Simulation summary

formula, symmetry, method, "calculated DD-RSH-CAM direct–fundamental gap difference Eg,dir − Eg [eV]"
cesium silver yttrium chloride Cs2AgYCl6, Fm-3m, DD-RSH-CAM with spin-orbit coupling, 0.38
Y2HfS5, Pnma, DD-RSH-CAM with spin-orbit coupling, 0.00
NaBTeO5, C2/c, DD-RSH-CAM with spin-orbit coupling, 0.00
Zn2Ge2AsP3, C2, DD-RSH-CAM with spin-orbit coupling, 0.13